DFT results

When Mg1 S2 Se2 Zn3 (P3m1, No. 156) is calculated with DSH, the calculated largest Eg near the Fermi energy is 3.158 eV and the calculated energy separation between the highest filled and lowest empty states is 3.158 eV.

When Ba1 Cu3 O4 (Cmmm, No. 65) is calculated with PBE0-1/3 (remark: doubtful), the calculated largest Eg near the Fermi energy is 4.648 eV, the calculated energy separation between the highest filled and lowest empty states is 4.648 eV and the largest single-site spin moment (m_max) is 0.696 Bohr magnetons.